First-principles data

At the r²SCAN level, the In3 Sr1 (0001) surface in #194 (outermost layer In3 Sr1, subsurface In3 Sr1) shows a WF of 3.26 eV.
At the r²SCAN level, the (001) surface of Sc5SiTe4 in I4/m (ending in Sc5SiTe4 over Sc5SiTe4) shows a WF of 3.38 eV.
According to r²SCAN, the cubic LaTiO3 (211) surface in #221 (outermost layer half a plane of O, subsurface LaTiO) has a WF of 3.00 eV.
At the r²SCAN level, the (100) surface of Co5Sn7 in I4mm (ending in Co3Sn3 over 2 Sn) shows a WF of 4.40 eV.
At the r²SCAN level, the Er1 Zn2 (011) surface in #74 (outermost layer ErZn, subsurface Zn) shows a WF of 3.48 eV.
According to r²SCAN, the Ge3 La1 Ru1 (101) surface in #107 (outermost layer La, subsurface Ge) has a WF of 2.50 eV.
According to r²SCAN, the Ca1 Hf1 Pt2 (100) surface in #123 (outermost layer half a plane of Pt, subsurface CaHf) has a WF of 4.16 eV.
According to r²SCAN, the In1 Rh2 Y2 (001) surface in #71 (outermost layer Y, subsurface Rh2In) has a WF of 2.70 eV.
According to r²SCAN, the Al1 Sn3 Zr5 (0001) surface in #193 (outermost layer half a plane of Zr2Al, subsurface Zr3Sn3) has a WF of 3.53 eV.
According to r²SCAN, the Ni1 P3 Si2 (031) surface in #44 (outermost layer NiSi2, subsurface 2 P) has a WF of 5.34 eV.
According to r²SCAN, the B1 Co4 Tb1 (10-10) surface in #191 (outermost layer CoB, subsurface 4 Co) has a WF of 5.09 eV.
According to r²SCAN, the La1 Pt2 Si2 (001) surface in #129 (outermost layer half a plane of La, subsurface Pt) has a WF of 1.87 eV.
At the r²SCAN level, the B1 Cu1 Hg2 Se4 (102) surface in #82 (outermost layer half a plane of Se, subsurface CuHg2BSe) shows a WF of 5.12 eV.
According to r²SCAN, the Cr1 Si1 Zr1 (101) surface in #62 (outermost layer ZrSi, subsurface Zr) has a WF of 3.60 eV.
At the r²SCAN level, the Pt1 Si3 Y2 (10-10) surface in #191 (outermost layer PtSi, subsurface 2 Si) shows a WF of 5.05 eV.
According to r²SCAN, the Ni2 Pt3 Zn1 (100) surface in #123 (outermost layer 3 Pt, subsurface Ni2Zn) has a WF of 4.73 eV.